Computed values

The band of the Si-O stretch of OH bonded to Si (mixed with the motion of the slab's own bonds; the higher in wavenumber of 2 such; one mode per cell) at the reacting site after the step O-HfCl3* + iPrOH → O-HfCl2(OiPr)* + HCl (earlier: HfCl4 binds at O-H and loses Cl as HCl) on α-cristobalite SiO₂(101) slab bearing 4.9 single silanols (≡Si-OH) per square nanometer of surface (A_cell = 1.6 nm²) was studied in r2SCAN+rVV10 (remark: not checked against measurements; the product may have lower forms), where its infrared intensity I⊥ (per cell, field perpendicular to the surface plane) equals 7.4 km/mol.

Within GGA-PBEsol, the band of the symmetric N-H stretch of weakly hydrogen-bonded NH2 bonded to Si (one mode per cell) at the reacting site before the step N-H* + HfCl4 → N-HfCl3* + HCl on amorphous Si3N4 with 4.3 NH2 and 4.3 NH per nm² (1.2 nm² cell) (remark: not checked against measurements; one small patch, and a learned potential made the glass) is found to have an infrared intensity I⊥ (per cell, field perpendicular to the surface plane) of 5.2 km/mol.